{"formula": "reaction MoO2(acac)2(g) + 2 Si2H6(g) → Mo(s) + 2 CH3CCC(CH3)O(g) + 4 SiO(g) + 7 H2(g)", "case": "acac: acetylacetonate", "xc": "ωB97M-V with measured sublimation enthalpies", "remark": "this method missed its lab check", "heat of reaction at 298 K (ΔH) [eV]": 7.53}
{"formula": "bare Ru(0001)", "case": "reaction Hf(NEtMe)4 → Hf(NEtMe)3* + NEtMe* (Hf(NEtMe)4 = tetrakis(ethylmethylamido)hafnium) at a full inhibitor layer of (dimethylamino)trimethylsilane (bound by SiMe3(NMe2) → SiC5H14N* + ½ H2; 1.9 per nm²), 1.57 nm² cell", "xc": "optB88-vdW//r²SCAN+rVV10", "remark": "not checked against measurements; from a constrained structure, not a true saddle; the inhibitors move aside, over an unknown barrier", "transition-state energy referenced to the reactants at infinite separation [eV]": 1.54, "activation barrier relative to the adsorbed state [eV]": 2.42, "transition-state destabilization by the inhibitor (positive if raised), inhibited minus uninhibited surface at their respective best sites [eV]": 3.85}
{"formula": "dissociation of adsorbed PO into adsorbed O and P on the Ni-terminated δ-Ni2Si(100) surface (lattice parameters b < a < c)", "xc": "r²SCAN+rVV10//rev-vdW-DF2", "remark": "the same calculation in rev-vdW-DF2 missed its lab check", "energy barrier for the surface reaction from the adsorbed initial state [eV]": 0.08}
{"formula": "dissociative attachment (e + TaCl → Ta + Cl⁻, gas phase)", "xc": "CCSD(T)//ωB97X-D3(BJ)", "remark": "not checked against measurements; a ground state's spin is unsure; an atom's spin-orbit lowering may be too small", "thermochemical threshold at 0 K [eV]": 0.76}